{"formula": "Zr/Ag(100), single adatom at a close-packed step", "xc": "r2SCAN+rVV10", "remark": "this method missed its lab check on barriers; the adatom is metastable, as it's lower once it enters or rearranges the surface; functionals disagree on its spin", "activation energy for adatom hopping on the upper terrace [eV]": 0.568, "activation energy for adatom hopping along the foot of the step [eV]": 0.316, "hopping barrier for interlayer transport down the step, measured from the upper-edge site [eV]": 1.070, "saddle-point energy for hopping down the step relative to the terrace-diffusion saddle point [eV]": 0.635, "activation energy for step descent via the exchange mechanism, starting at the upper edge [eV]": 0.209, "ES barrier for descent by exchange, E_saddle(step) − E_saddle(terrace) [eV]": -0.226}
{"formula": "single Hf adatom at a type-A step edge (square microfacet) of Os(0001)", "xc": "RPBE", "remark": "the same calculation in r2SCAN+rVV10 missed its lab check on barriers", "activation energy for adatom hopping on the upper terrace [eV]": 0.387, "activation energy for adatom hopping along the foot of the step [eV]": 0.769, "hopping barrier for interlayer transport down the step, measured from the upper-edge site [eV]": 0.724, "saddle-point energy for hopping down the step relative to the terrace-diffusion saddle point [eV]": 0.611, "activation energy for step descent via the exchange mechanism, starting at the upper edge [eV]": 0.917, "ES barrier for descent by exchange, E_saddle(step) − E_saddle(terrace) [eV]": 0.803}
{"formula": "single Ti adatom at a type-A step edge (square microfacet) of Pd(111)", "xc": "RPBE", "remark": "the same calculation in r2SCAN+rVV10 missed its lab check on barriers; the adatom is metastable, as it's lower once it enters or rearranges the surface; the program warned about an electronic state; the slab's magnetism may be an artefact", "activation energy for adatom hopping on the upper terrace [eV]": 0.071, "activation energy for adatom hopping along the foot of the step [eV]": 0.629, "hopping barrier for interlayer transport down the step, measured from the upper-edge site [eV]": 1.161, "saddle-point energy for hopping down the step relative to the terrace-diffusion saddle point [eV]": 1.089, "activation energy for step descent via the exchange mechanism, starting at the upper edge [eV]": 0.201}
{"formula": "single Zn adatom at a type-A step edge (square microfacet) of Ru(0001)", "xc": "RPBE", "remark": "the same calculation in r2SCAN+rVV10 missed its lab check on barriers", "activation energy for adatom hopping on the upper terrace [eV]": 0.069, "activation energy for adatom hopping along the foot of the step [eV]": 0.396, "hopping barrier for interlayer transport down the step, measured from the upper-edge site [eV]": 0.096, "saddle-point energy for hopping down the step relative to the terrace-diffusion saddle point [eV]": 0.120}
{"formula": "single Ir adatom at a triangular-microfacet step edge (B step) on the (0001) face of Mg", "xc": "RPBE", "remark": "the same calculation in r2SCAN+rVV10 missed its lab check on barriers; the adatom is metastable, as it's lower once it enters or rearranges the surface; it may sink or react before it hops", "activation energy for adatom hopping on the upper terrace [eV]": 0.179, "activation energy for adatom hopping along the foot of the step [eV]": 0.298}
{"formula": "a single Mn adatom at an A step (with a square microfacet) of Al(111)", "xc": "PBEsol", "remark": "the same calculation in r2SCAN+rVV10 missed its lab check on barriers; the adatom is metastable, as it's lower once it enters or rearranges the surface", "activation energy for adatom hopping on the upper terrace [eV]": 0.076, "activation energy for adatom hopping along the foot of the step [eV]": 0.511, "hopping barrier for interlayer transport down the step, measured from the upper-edge site [eV]": 0.499, "saddle-point energy for hopping down the step relative to the terrace-diffusion saddle point [eV]": 0.423, "activation energy for step descent via the exchange mechanism, starting at the upper edge [eV]": 0.078, "ES barrier for descent by exchange, E_saddle(step) − E_saddle(terrace) [eV]": 0.002}
{"formula": "single Au adatom at a type-A step edge (square microfacet) of Rh(111)", "xc": "r2SCAN+rVV10", "remark": "this method missed its lab check on barriers; the slab's magnetism may be an artefact", "activation energy for adatom hopping on the upper terrace [eV]": 0.135, "activation energy for adatom hopping along the foot of the step [eV]": 0.403, "hopping barrier for interlayer transport down the step, measured from the upper-edge site [eV]": 0.299, "saddle-point energy for hopping down the step relative to the terrace-diffusion saddle point [eV]": 0.174, "activation energy for step descent via the exchange mechanism, starting at the upper edge [eV]": 0.776, "ES barrier for descent by exchange, E_saddle(step) − E_saddle(terrace) [eV]": 0.651}
{"formula": "single Ir adatom at a triangular-microfacet step edge (B step) on the (111) face of Au", "xc": "PBEsol", "remark": "the same calculation in r2SCAN+rVV10 missed its lab check on barriers; the adatom is metastable, as it's lower once it enters or rearranges the surface; functionals disagree on its spin", "activation energy for adatom hopping on the upper terrace [eV]": 0.179, "activation energy for adatom hopping along the foot of the step [eV]": 0.615, "hopping barrier for interlayer transport down the step, measured from the upper-edge site [eV]": 0.593, "saddle-point energy for hopping down the step relative to the terrace-diffusion saddle point [eV]": 0.179, "activation energy for step descent via the exchange mechanism, starting at the upper edge [eV]": 0.052, "ES barrier for descent by exchange, E_saddle(step) − E_saddle(terrace) [eV]": -0.362}